Calculated properties

Compound; System; Functional; Remark; Threshold defect concentration (10% decrease in lattice thermal conductivity κ_lat, 300 K) [per cm³]; Threshold defect concentration (50% decrease in lattice thermal conductivity κ_lat, 300 K) [per cm³]
4H-SiC; interstitial iron atom, 4H structure, charge state -2, orientationally averaged, electron-phonon scattering not included; PBEsol (partly with r2SCAN force constants) + T-matrix and Boltzmann transport; "the same calculation in r2SCAN missed its lab check on dopants that give free carriers; the defect's scattering is probably a little low; from a small supercell, whose images affect the defect strongly"; 4.3e+18; 6.7e+19